Calculated properties

At the r2SCAN meta-GGA level, Cu3 Ni5 (space group #166) shows a density of 9.27 g/cm³, an energy above competing phases of 15 meV/atom, a cohesive energy of 4.35 eV/atom and a states at Fermi level of 0.84 per eV per atom.

According to HSE06, as a correction to r2SCAN+rVV10, a (0001) slab of As2 Bi4 Se3 (space group #164) has an ionisation energy by HSE06 of 5.66 eV and an electron affinity by HSE06 of 5.04 eV.

At the r2SCAN meta-GGA level, Ir1 O5 V1 (space group #15) shows a density of 5.85 g/cm³, an energy above competing phases of 65 meV/atom, a cohesive energy of 5.30 eV/atom and a states at Fermi level of 0.11 per eV per atom.

At the HSE06 hybrid DFT level, Mg3 O6 W1 (space group #148) shows a calculated least direct gap of 4.91 eV and a calculated band gap with spin-orbit coupling of 4.74 eV.